Ba$_6$RhSb$_2$ [P31m], $\mathrm{C_{i}}^{×}$, 27-atom supercell / PBEsol / mean density of states in a window of roughly ±0.4 eV centred on E$_F$ 0.734 states/eV per atom
La$_2$HfZrPt$_2$ (001) [Ibam], film thickness 7.0 Å / r2SCAN+SOC / work function φ 3.07 eV
CoAg$_3$Zn$_4$ (110) [P4/mmm], film thickness 4.0 Å / PBEsol / surface energy per unit area 1.26 J m⁻²
Hf$_4$FeZn$_3$ [P4/mmm], $\mathrm{V_{Hf}}^{×}$ (14-fold site), 32-atom supercell / PBEsol / mean density of states in a window of roughly ±0.4 eV centred on E$_F$ 0.669 states/eV per atom / spin polarisation of the electronic states near the Fermi level 4.02 % / highest spin magnetic moment among all atomic sites 0.509 μ_B
Sb3Te2 [R-3m], (11-20) surface, 10.5 Å film / r2SCAN+SOC / work function φ 4.76 eV
BaCo$_2$F$_6$ [P$\bar{3}$1m], $\mathrm{Mn_{Co}}$, 1 of 6 replaced / r2SCAN+rVV10 / net μ$_{spin}$ per cell 20 μ_B / highest spin magnetic moment among all atomic sites 4.421 μ_B
UAu$_2$Al$_2$ [Cmme], $\mathrm{La_{U}}$, 1 of 6 replaced / LDA (remark: not the ground state) / mean density of states in a window of roughly ±0.4 eV centred on E$_F$ 1.613 states/eV per atom / spin polarisation of the electronic states near the Fermi level 65.61 % / net μ$_{spin}$ per cell 11.41 μ_B / highest spin magnetic moment among all atomic sites 2.169 μ_B
VMo$_2$, film, in (010) orientation,, approximately 11 Å thick, {110} in cubic notation, with chromium replacing the outermost vanadium / rMS-RPBEl / mean density of states in a window of roughly ±0.2 eV centred on E$_F$ 0.783 states/eV per atom
Y$_2$RuNiGa$_4$ [Amm2], $\mathrm{Ru_{Ni}}^{×}$, 32-atom supercell / r2SCAN / mean outward NN displacement Δr around the defect 0.060 Å / maximum host-atom displacement Δr$_{max}$ 0.118 Å
Ti6CN5 [P-3m1], B substituting for N (site 3 of 3), 1 in 20 / r2SCAN / mean density of states in a window of roughly ±0.4 eV centred on E$_F$ 0.372 states/eV per atom
InGa6P2As5 [Cm], neutral Ga vacancy (site 1 of 6), 28-atom cell, from the pure elements / LDA (remark: doubtful: it includes the strain energy of another functional's geometry) / defect formation enthalpy ΔH$_f$ 3.64 eV
Ge$_2$Si$_3$C$_3$ [Pm], $\mathrm{Si_{Ge}}^{×}$ (site 2 of 2), 32-atom supercell / HISS / mean density of states in a window of roughly ±0.4 eV centred on E$_F$ 0.123 states/eV per atom
Ni$_6$Cu$_4$Sn$_3$Bi [Cm] / vdW-DF2 / mean density of states in a window of roughly ±0.4 eV centred on E$_F$ 0.527 states/eV per atom
SrCaCu2P2 [P-3m1], neutral Ca-on-Cu antisite, 24-atom cell, from the pure elements / AM05 (remark: doubtful: it includes the strain energy of another functional's geometry) / defect formation enthalpy ΔH$_f$ 1.49 eV
Hf2MnB2 [P4/mbm], (101) surface, 7.3 Å film / PBEsol / magnetic moment 0.26 μB per atom
Y$_2$Ag$_2$Sn (100) [P4/mbm], film thickness 11.4 Å / HSE06 / mean density of states in a window of roughly ±0.2 eV centred on E$_F$ 0.606 states/eV per atom